Simulation summary

C14 YOs2 [P63/mmc], -4.5% biaxial strain in the (0001) plane by TPSS → average DOS within approximately ±0.4 eV of the Fermi level 0.695 states/eV per atom
MgTe [P6422, No. 181] by GW (G0W0@PBE) → theoretical E_gap 2.62 eV [observed: MgTe (zincblende, F-43m): band gap = 3.4 eV (direct, low temperature)]
Cs2PbSnBr6 [Fm-3m, No. 225], under uniaxial strain of -0.8% in the [001] direction by HSE06@PBE → theoretical smallest direct gap 1.442 eV
Pb2FeN2 [I4/mmm] by GGA-PBEsol (remark: not the ground state) → formation energy per atom 0.59 eV per atom